DFT results

otherwise H-covered 4H-SiC(000-1) with bilayer steps, reaction PH3(g) → PH2* + H* (dissociative adsorption; PH2 goes to the Si atom and H to the C atom) at an atom of a step's edge and the lower terrace's nearest (bare Si and bare C), 2.62 nm² cell; r²SCAN+rVV10; length of the new P-Si bond in the product 2.31 Å; length of the new H-C bond in the product 1.10 Å
otherwise H-passivated Si(001)-2×1 surface with rebonded SB steps, reaction PH3(g) → PH2* + H* (dissociative adsorption) at two neighbouring rebonded atoms at a step's foot (bare Si and bare Si), 4.73 nm² cell; r²SCAN+rVV10; length of the new P-Si bond in the product 2.27 Å; length of the new H-Si bond in the product 1.49 Å
clean Si(001)-(2×1) with one subsurface Ga atom just below the reaction site, reaction PH3(g) → PH2* + H* (dissociative adsorption) at the two atoms of one dimer (bare Si and bare Si), 2.36 nm² cell; r²SCAN+rVV10; length of the new P-Si bond in the product 2.27 Å; length of the new H-Si bond in the product 1.49 Å